a-SiO2 in the dried state (surface concentration of free OH: 1.4/nm²) with Si sites that are strained and exposed, reaction SiH3Cl → SiH3* + Cl* (opening one of the surface's Si-O bonds), 1.45 nm² cell, gas at 10 Pa by transition-state theory on HSE06-D3(BJ)//r²SCAN+rVV10 (remark: r2SCAN+rVV10 missed its lab check on sticking probabilities; an unconfirmed saddle; one patch of a glass that a learned potential made; the slab has a lower form; with estimated vibrations) => Arrhenius E_a of the reaction from the adsorbed state at 250 °C 0.31 eV, log10 of the first-order rate constant for reaction of the adsorbed species, in s⁻¹, at 250 °C 8.9, common logarithm of the rate coefficient for the reverse process (per second) at 250 °C 1.8, log10 of the forward turnover frequency in s⁻¹ at 250 °C, neglecting the reverse reaction 1.8
bare Ru(0001), reaction [C6H15O3Si]* + Ru(PhEt)(Et-chd) → [C6H15O3Si]Ru(PhEt)* + Et-chd (Ru(PhEt)(Et-chd) = (1-ethyl-1,4-cyclohexadiene)(ethylbenzene)ruthenium) at a full inhibitor layer of trimethoxy(propyl)silane (bound by Si(nPr)(OMe)3 → SiC6H15O3* + ½ H2; 1.9 per nm²), 1.57 nm² cell, gas at 10 Pa by transition-state theory on optB88-vdW//r²SCAN+rVV10 (remark: not checked against measurements; from a constrained structure, not a true saddle; the products lie above the transition state; with estimated vibrations) => Arrhenius E_a of the reaction from the adsorbed state at 250 °C 2.29 eV, log10 of the first-order rate constant for reaction of the adsorbed species, in s⁻¹, at 250 °C -7.1, log10 of the probability of reaction per gas-surface collision at 250 °C -22.5
amorphous Al2O3 with 7.2 OH per nm², reaction O-H* + MoCl5 → O-MoCl4* + HCl at a full inhibitor layer of butyltrihydroxysilane (bound by Si(nBu)(OH)3 + OH* → SiC4H11O3* + H2O; 3.6 per nm²), less one molecule per cell,, 1.11 nm² cell, gas at 10 Pa by transition-state theory on optB88-vdW//r²SCAN+rVV10 (remark: not checked against measurements; an unconfirmed saddle; one patch of a glass that a learned potential made; the reference layer relaxed to a lower form; the slab has a lower form; with estimated vibrations) => Arrhenius E_a of the reaction from the adsorbed state at 400 °C 0.29 eV, log10 of the first-order rate constant for reaction of the adsorbed species, in s⁻¹, at 400 °C 11.0, log10 of the probability of reaction per gas-surface collision at 400 °C 0.0
a-HfO2 (6.7 OH/nm²), reaction O-[C5H13O2Si]* + Hf(OtBu)4 → O-Hf(OtBu)3* + [C5H13O2Si]OtBu* (Hf(OtBu)4 = tetrakis(tert-butoxo)hafnium) at a full inhibitor layer of trimethoxy(propyl)silane (bound by Si(nPr)(OMe)3 + H* → SiC5H13O2* + CH4O; 2.5 per nm²), 1.19 nm² cell, gas at 10 Pa by transition-state theory on HSE06-D3(BJ)//r²SCAN+rVV10 (remark: not checked against measurements; a higher saddle may lie on the way; an unconfirmed saddle; crowded by its periodic images; one patch of a glass that a learned potential made; with estimated vibrations) => Arrhenius E_a of the reaction from the adsorbed state at 250 °C 3.35 eV, log10 of the first-order rate constant for reaction of the adsorbed species, in s⁻¹, at 250 °C -23.5, log10 of the forward turnover frequency in s⁻¹ at 250 °C, neglecting the reverse reaction -32.3
bare copper(111), reaction C6H6N* + H2O → aniline + OH* at a full inhibitor layer of aniline (bound by aniline → C6H6N* + ½ H2; 5.4 per nm²), 1.48 nm² cell, gas at 10 Pa by transition-state theory on optB88-vdW//r²SCAN+rVV10 (remark: r2SCAN+rVV10 missed its lab check on layers' densities and losses; the reference surface relaxed to a lower form) => Arrhenius E_a of the reaction from the adsorbed state at 250 °C 0.14 eV, log10 of the first-order rate constant for reaction of the adsorbed species, in s⁻¹, at 250 °C 11.3, common logarithm of the rate coefficient for the reverse process (per second) at 250 °C 11.9, log10 of the probability of reaction per gas-surface collision at 250 °C -5.8
a-Si3N4 with an areal density of 4.3 per nm² for NH2 and 4.3 per nm² for NH, reaction WF6 → WF5* + F* (opening one of the surface's Si-N bonds), 1.16 nm² cell, gas at 10 Pa by transition-state theory on optB88-vdW//r²SCAN+rVV10 (remark: r2SCAN+rVV10 missed its lab check on sticking probabilities; a higher saddle may lie on the way; an unconfirmed saddle; its edge-sharing tetrahedra may be unusually reactive; one patch of a glass that a learned potential made; the adsorbed molecule has a nearly broken bond; the slab has a lower form; with estimated vibrations) => Arrhenius E_a of the reaction from the adsorbed state at 250 °C 0.72 eV, log10 of the first-order rate constant for reaction of the adsorbed species, in s⁻¹, at 250 °C 8.9, log10 of the forward turnover frequency in s⁻¹ at 250 °C, neglecting the reverse reaction 3.9
bare W(110), reaction HfCp(NMe2)3 → C11H22HfN3* + H* (by C-H scission; HfCp(NMe2)3 = (cyclopentadienyl)tris(dimethylamido)hafnium) at a full inhibitor layer of benzotriazole (bound by benzotriazole → C6H5N3*; 2.0 per nm²), less one molecule per cell,, 1.48 nm² cell, gas at 10 Pa by transition-state theory on optB88-vdW//r²SCAN+rVV10 (remark: not checked against measurements; with estimated vibrations) => Arrhenius E_a of the reaction from the adsorbed state at 250 °C 0.94 eV, log10 of the first-order rate constant for reaction of the adsorbed species, in s⁻¹, at 250 °C 4.0, common logarithm of the rate coefficient for the reverse process (per second) at 250 °C 2.1, log10 of the probability of reaction per gas-surface collision at 250 °C -0.3